| Compound | Space group | System | Method | Result | observed |
|---|---|---|---|---|---|
| θ-Al<sub>2</sub>Cu | I4/mcm | (101) surface, 5.6 Å film | PBEsol | calculated energy gap 0.0 eV | bulk Al2Cu (Al2Cu type, I4/mcm): band gap = 0 eV (a metal, no gap) |
| orthorhombic PtNi<sub>2</sub>Al<sub>3</sub> | Pmmm | Ga replacing Al (Ga<sub>Al</sub>) (next to 6 Al, 6 Ni and 2 Pt), 1 in 12 | r2SCAN | energy of substitution 0.7 eV | - |